DFT results

Sc4Ge2O(1 0 0) (space group I4/mmm, no. 139), 8.3-Å-thick slab by r²SCAN+rVV10 → E_vac − E_F 3.33 eV
Ir2Rh(0 0 1) (space group Immm, no. 71), 8.1-Å-thick slab by optB86b-vdW → E_vac − E_F 5.10 eV
La6Co2N(1 1 0) (space group C2/m, no. 12), 14.9-Å-thick slab by r²SCAN+rVV10+SOC → E_vac − E_F 2.64 eV
LaZnAl(1 1 0) (space group C2/m, no. 12), 3.9-Å-thick slab by r²SCAN+SOC → E_vac − E_F 3.25 eV